Task: estimate the r2SCAN ΔSCF on r2SCAN+rVV10 geometries result for a surface Zn atom (bonded to 4 O; 1.3 Å below the adsorbate-free surface's top heavy atom) beside the adsorbed product of the step OH* + CF3COOH → O2CCF3* + H2O on (0001) face of wurtzite-structure ZnO after hydroxylation, carrying 5.6 OH bridges per nm² (adsorption density 0.92 nm⁻²) (remark: its lab check passed, but had no case like this; the slab has an unscreened polarization field; the product may have lower forms).
Answer: core-hole screening contribution to the Zn 2p3/2 BE shift relative to the substrate signal 0.22 eV